CrSi2 (P6222), C40 structure, in tension along [10-10], other stresses relaxed by RPBE → true stress at 1% tensile strain 3.42 GPa, true stress at 2.5% tensile strain 7.93 GPa, true stress at 5% tensile strain 13.9 GPa, true stress at 7.5% tensile strain 18.2 GPa, true stress at 10% tensile strain 21.0 GPa, true stress at 12.5% tensile strain 22.6 GPa
(010) surface of fluorinated β-Ga2O3, 11.6 F atoms/nm², ligand transfer F* + BCl3 → Cl* + BFCl2, which hands Cl to a top Ga atom (originally bonded to 3 F and 2 O), 1.37 nm² cell by rev-vdW-DF2//r2SCAN+rVV10 (remark: not checked against measurements; the ligand ends on another atom; the surface is metastable, as it has a lower form) → reaction energy from the most strongly bound state found to the separated products 0.60 eV
C-type Y2O3, H at an interstitial site paired with interstitial O (H_i–O_i), charge -1, C1 symmetry, local vibrational mode: the highest of 5, mainly a stretch of O-H by DFT-r2SCAN (remark: rough, as the stretch pulls hard on its neighbours) → deuterium isotopic shift Δν in the harmonic approximation (D substituted for the defect H) -738.4 cm^-1, H/D wavenumber ratio in the harmonic approximation on deuteration of the defect 1.362, ν_harm(¹⁸O) − ν_harm(¹⁶O) for isotopic substitution of the defect O -11.6 cm^-1
bare Ge(100), with buckled dimers (p(2×2)), surface Ge atom (bonded to 3 Ge, and to Zr of the adsorbate; 0.4 Å below the adsorbate-free surface's top heavy atom; one of 2 alike) beside the adsorbed product of the step ZrCl4 → ZrCl3* + Cl*, coverage 0.78 per nm² by r2SCAN on r2SCAN+rVV10 geometries (remark: the product may have lower forms) → net Bader charge of the germanium atom in the ground state -0.22 e, Ge Bader charge (core-hole state, incl. hole charge) -0.49 e, spread of initial-state Ge 3d5/2 binding-energy shifts over like sites (maximum minus minimum) 0.08 eV
hydroxylated α-cristobalite SiO2(101) with 4.9 single silanols per nm², reaction O-Cr(C5H5)* + H2O → O-Cr(OH)* + CpH (co-reactant's ligand exchange; following O-H* + CrCp2 → O-Cr(C5H5)* + CpH; the grafted Cr is bonded to one O and one OH of the surface), 1.63 nm² cell by ωB97M-V//r2SCAN+rVV10 (remark: r2SCAN+rVV10 missed its lab check on barriers; a lower path may exist) → activation barrier relative to the adsorbed state 1.26 eV, ΔE‡ measured from the infinitely separated reactants 0.45 eV, activation energy of the reverse reaction starting from the adsorbed products 0.90 eV, overall energy barrier including desorption (largest rise from any state to a later one) 1.54 eV
hexagonal Ta2AlC (P63/mmc, #194), vacancy-mediated migration of Os, on Al's site, paired with a vacancy of Al by optB86b-vdW on r2SCAN geometries (remark: the same calculation in r2SCAN missed its lab check) → Q at fixed vacancy concentration 1.03 eV
the gas-phase protolysis NiClF + HF → NiF2 + HCl by collision-limit rate theory on PBE0-D3(BJ)//ωB97X-D3(BJ) (remark: the same calculation in ωB97M-V missed its lab check on rates; no saddle was found, and the real rate may be far lower) → upper bound on log10(k∞/cm³ molecule⁻¹ s⁻¹) at 100 °C -16.8, upper bound on log10(k∞/cm³ molecule⁻¹ s⁻¹) at 200 °C -15.2, upper bound on log10(k∞/cm³ molecule⁻¹ s⁻¹) at 300 °C -14.2, upper bound on log10(k∞/cm³ molecule⁻¹ s⁻¹) at 400 °C -13.4
lone W adatom on the Ti-alloyed Al(111) surface, with Ti in 25% of top-layer sites by RPBE (remark: the same calculation in r2SCAN+rVV10 missed its lab check on metal adatoms; the added element's arrangement is assumed) → adsorption energy referenced to the isolated gas-phase atom (negative if bound) -3.728 eV
Mo at the Rh(111)/TaN(0001) coincidence interface with Ta-terminated WC-type TaN, one solute atom per 1.00 nm², matched at 16:13 surface cells, rotated by 13.9°, TaN strained by 1.5% and 1.5% by DFT-r2SCAN (remark: this method missed its lab check; an idealized interface, with no sites tried inside the TaN; the host has moments that may be an artifact; the conductor would break within itself first) → Rice-Wang change in work of separation per solute atom, solute on the Rh fracture surface (negative if embrittling) -0.49 eV, ΔW_sep (solute on the Rh fracture surface) -0.08 J/m^2
zircon-type ZrSiO4, oxygen–silicon divacancy (VO–VSi), charge -3, spin 1/2, about Cs symmetry, nucleus: O with 2 Zr at 1.92 to 2.00 Å, 4.57 Å from the atom with the most spin by r2SCAN on HSE06 geometries → ¹⁷O CQ 1.29 MHz, net spin within the atom's Voronoi cell 0.035 electrons
β-Si3N4 (P63/m, #176), Si-site Mg paired with Si-site Ti (MgSi–TiSi), charge -1, spin 1/2, about C1 symmetry, nucleus: Mg with 4 N at 1.93 to 2.02 Å, part of the defect, 2.02 Å from the atom with the most spin by DD-PBE0 on HSE06 geometries → e²qQ/h for ²⁵Mg 8.35 MHz, net spin within the atom's Voronoi cell -0.001 electrons
cubic W (Im-3m, #229), nickel atoms randomly occupying tungsten lattice sites, 3.0 per 100 lattice sites by r2SCAN on PBEsol geometries → Fermi-level DOS per atom 0.46 states/(eV atom)
fluorinated m-ZrO2(-111) with 18.0 F/nm², ligand transfer F* + SiCl3(CH3) → Cl* + SiFCl2(CH3), which hands Cl to a top Zr atom (originally bonded to 5 F and 3 O), 1.33 nm² cell by HSE06-D3(BJ)//r2SCAN+rVV10 (remark: r2SCAN+rVV10 missed its lab check on barriers; a higher saddle may lie on the way; the starting site has a lower form; the surface is metastable, as it has a lower form) → activation barrier relative to the adsorbed state 0.90 eV, relative energy of the transition state, with the separated reactants as zero 0.26 eV, Ea,rev (from the adsorbed products) 0.63 eV, overall barrier including desorption (largest rise from any state to a later one) 0.90 eV
Ga dangling bond (backed by two As and one O) with Si in place of the Ga near the interface of Al2O3 on Ga-terminated GaAs(001), 0.5 Å into the GaAs from interface 2, the lower cation-terminated (001) face of GaAs against Al2O3 by DFT-HSE06 (remark: one site in one model) → net spin magnetic moment in charge state -1 1 μ_B, nearest-neighbour distance of the Si atom (Si–As), q = -1 2.420 Å, IAO-based partial atomic charge on Si at total charge -1 0.07 e, Hirshfeld spin population of the most spin-polarized atom, Si, charge state -1 0.50 μ_B
adsorbate-free AlN(10-10), reaction B(C2H5)3(g) → B(C2H5)2* + C2H5* (dissociative adsorption; B(C2H5)2 goes to the N atom and C2H5 to the Al atom) at two top atoms that face each other across a trough (bare Al and bare N), 1.23 nm² cell by r2SCAN+rVV10 (remark: not checked against measurements) → energy change on reactant adsorption (adsorbed minus separated) -1.97 eV, product energy relative to the isolated reactants -1.93 eV
amorphous In-Zn oxide (In:Zn = 1:3), O atom (bonded to 4 Zn at 1.92 to 2.12 Å), defect-free, quenched sample 7 by DFT-r2SCAN (remark: such values missed their lab check; a learned potential made the glass) → oxygen-17 quadrupolar coupling C_Q 1.81 MHz, asymmetry ηQ of the quadrupole coupling tensor 0.52
gaseous CuC14H25N2O in the saturated vapor over solid Cu2(C14H25N2O)2 (C14H25N2O has SMILES COC(=NC1CCCCC1)[N-]C1CCCCC1), molecular crystal, space group P21/c, 2 formula units per primitive cell by rev-vdW-DF2 (remark: this method missed its lab check on differences between like compounds; melting and decomposition are ignored; this method overstates metal-organics' vapor pressures, on average over tenfold; a very soft mode may overstate the entropy and pressure; this functional's sublimation energies depend on the pseudopotentials) → vapour-phase mole fraction at the temperature where the vapour pressure reaches 1 Torr 2.6e-16
3C-SiC (F-43m, #216), C-site Ni (NiC), neutral by HSE06 (partly with r2SCAN force constants) + T-matrix (remark: not checked against measurements; from a small supercell, whose images affect the defect strongly) → lowest resonance frequency in phonon scattering from the phase shifts, including broad resonances 3.2 THz
diffusion of Th in the plane of the coincidence interface of Ir(111) with Si-terminated 3C-SiC(111), matched at 4:3 surface cells, rotated by 30°, SiC strained by 1.9% and 1.9% by DFT-PBEsol (remark: the same calculation in r2SCAN missed its lab check; an idealized interface) → Q along [-101] (formation + migration) 4.25 eV, Q along [1-21] (formation + migration) 4.25 eV, activation energy difference relative to bulk diffusion, along the easiest direction 0.87 eV, effective boundary activation energy with segregation, Qgb + E_seg, minus the bulk activation energy (lowest-Q direction) -0.92 eV
ferroelectric LiTaO3, Ta-site Au (AuTa) by DFT-HSE06 → dNN(Au–O) at q = +4 1.94 Å, Au dopant offset from the lattice site at q = +4 0.20 Å, dNN(Au–O) at q = +3 1.95 Å, Au dopant offset from the lattice site at q = +3 0.21 Å, dNN(Au–O) at q = +2 1.94 Å, Au dopant offset from the lattice site at q = +2 0.18 Å
GaN, Ga-site Sn paired with a vacant Ga site (SnGa–VGa), charge 0, spin 1, about Cs symmetry, nucleus: Ga with 4 N at 1.93 to 1.95 Å, 1.93 Å from the atom with the most spin, mean of 2 alike by DFT-HSE06 (remark: the isotropic part lacks core polarization) → principal value of A(⁶⁹Ga) closest to zero -51.6 MHz, gallium-69 hyperfine parameter along the principal axis of second-strongest coupling -52.7 MHz, largest-magnitude principal value of the ⁶⁹Ga hyperfine tensor -53.6 MHz
H_i near HfO2/Ga-terminated GaAs(001), 5.4 Å into the GaAs from interface 2, the lower cation-terminated (001) face of GaAs against HfO2, bonded to 1 As + 1 Ga at charge +1, bonded to 1 Ga at charge -1, Fermi level at the VBM of GaAs, against H2 molecules by HISS (remark: one site in one model; its depth differs with its charge; not checked against measurements) → E_form(q = -1) 2.71 eV
hydroxylated α-Al2O3(0001) slab with 15.3 bridging OH per nm² of surface, ordered monolayer of the silanetriol C11H27NO3Si (O-H* + R-Si(OH)3 → O-Si(OH)2R* + H2O, R = 11-aminoundecyl), 3.41 molecules per nm², 2 per cell by rev-vdW-DF2 (remark: this kind of calculation missed its lab check; such tilts were far too large; the silanes aren't cross-linked) → average cant angle of the tails, measured from the surface normal 49 deg
In-Ga-Zn oxide (amorphous, 2:1:2 metal atomic ratio), Ga atom (bonded to 4 O; 2.49 Å from the defect) at interstitial H (charge +1; as a hydroxyl; nearest metals Ga at 2.5 Å, Ga at 2.5 Å, Zn at 2.6 Å, In at 2.7 Å and In at 2.7 Å) by DFT-r2SCAN (remark: such values missed their lab check; a learned potential made the glass; includes a lasting rearrangement of the glass; the sign means little, as η is near 1) → ⁷¹Ga quadrupole coupling constant (C_Q) -9.9 MHz, asymmetry ηQ of the quadrupole coupling tensor 0.99
O/Ag(100) with 0.8 O atoms nm⁻² adsorbed on the originally clean surface, removal of one surface atom as Ag(g), 1.33 nm² cell by r2SCAN+rVV10 (remark: not checked against measurements; an upper bound) → removal energy at the easiest site found, with any ligands taken from the surface 3.75 eV
amorphous indium gallium oxide with an atomic In:Ga ratio of 1:2, O atom (bonded to 2 In and 1 Ga; 3.62 Å from the defect) at an O vacancy (charge 0; the missing O was bonded to 3 In and 1 Ga; nearest metals In at 1.7 Å, Ga at 2.1 Å, In at 2.3 Å, In at 2.4 Å and Ga at 3.0 Å) by DFT-r2SCAN (remark: not checked against measurements; a learned potential made the glass; with the core hole its sign may differ) → initial-state contribution to the O 1s binding energy shift from the average over O atoms in the defect-free film -0.74 eV, initial-state ΔBE(O 1s) vs. the same atom without the defect 0.06 eV
free-standing Hf0.5Zr0.5O2 slab (parent phase: polar orthorhombic Pca21, orientation: (011), cation layers: 8), polar axis c, Hf and Zr in alternate planes, at +1.5% biaxial strain, bare by one-shot HSE06 on r2SCAN+rVV10 orbitals and geometries (remark: this method missed its lab check; it may have no barrier to the lower form; only metastable; the k-mesh can miss a band edge) → IE from the bulk valence band edge (P⁺ face) 6.37 eV, bulk-referenced ionization potential of the negatively polarized surface 8.01 eV
luzonite Ga3AlAs4 (P-43m), interstitial Ti, an ordered alloy by DFT-HSE06 (remark: a lower state may be missing; this method missed its lab check on levels) → zero-phonon energy for electron capture at a centre of charge +2 1.05 eV, relaxation energy for electron capture in charge state +2 0.12 eV, ⟨ħω⟩ (e⁻ capture, initial q = +2) 27 meV, lower bound on the Huang–Rhys factor S for electron capture in charge state +2 4.5, classical ΔEb for nonradiative electron capture at charge +2 1.74 eV, PL peak position for radiative electron capture by the +2 charge state 0.92 eV
amorphous La2Hf2O7, one H2O molecule, at one cell's lowest site, centred 2.39 Å from the nearest atom of the undisturbed glass, closest contact H to O 1.41 Å, at rest by r2SCAN+rVV10 (remark: a learned potential made the glass; for the intact gas, which may also react with the glass; a lower site may be missing) → harmonic vibrational frequency of the guest's highest mode with the glass atoms frozen 3240 cm^-1, 2nd highest harmonic frequency of the guest (host atoms fixed) 2060 cm^-1, ω_harm of the guest (3rd highest mode, fixed host) 1590 cm^-1, 4th largest harmonic wavenumber of the guest species with the host immobilized 1290 cm^-1, 5th largest harmonic wavenumber of the guest species with the host immobilized 900 cm^-1, 6th largest harmonic wavenumber of the guest species with the host immobilized 760 cm^-1
hydroxylated (001) face of anatase-phase TiO2 bearing 4.7 terminal OH groups per square nanometer, Cl atom (bonded to Si, and to Ti of the surface; one of 2 alike) of intact adsorbed SiCl4, coverage 0.78 per nm² by PBEsol ΔSCF on r2SCAN+rVV10 geometries (remark: not checked against measurements; the real surface's full reconstruction is left out) → Cl 2p3/2 binding energy shift relative to Cl bonded to Si in gas-phase SiCl4 -2.03 eV
hydroxyl-terminated monoclinic HfO2(-111) with 2.3 terminal and 2.3 bridged OH per nm², loss peak (mostly the O-H stretch of hydrogen-bonded OH bonded to two Hf) in the infrared difference spectrum (after less before, reacting groups only, field normal to the surface, 20 cm-1 line width) of the step O-H* + SiCl4 → O-SiCl3* + HCl, 1.3 nm² cell by r2SCAN+rVV10 (remark: not checked against measurements; the product may have lower forms) → IR band strength lost per cell, taken as that of one line with the same peak amplitude 75 km/mol
(0001)-oriented wurtzite Ga0.67Sc0.33N between short-circuited nickel-terminated NiAl(001) electrodes, 8 cation planes thick, ordered alloy with zigzag chains of the rarer cation, CsCl-type NiAl strained to fit the film, abrupt single-domain model by PBEsol on r2SCAN+rVV10 geometries (remark: the same calculation in r2SCAN+rVV10 missed its lab check; includes any change in the interface's bonding) → electron barrier change ΔΦn upon polarization switching (away from the electrode minus toward it) 0.38 eV